r²SCAN, with independent particles run on hexagonal Hf₃Al₃C₅ in P6₃/mmc, #194 finished: film extinction coefficient at 365 nm = 1.25, thin-film refractive index (n) at λ = 365 nm = 3.09
r²SCAN with the gap of HSE06, with independent particles run on triclinic Bi₃InTa₄O₁₆ in P1, #1 finished: film extinction coefficient at 365 nm = 0.00, thin-film refractive index (n) at λ = 365 nm = 2.50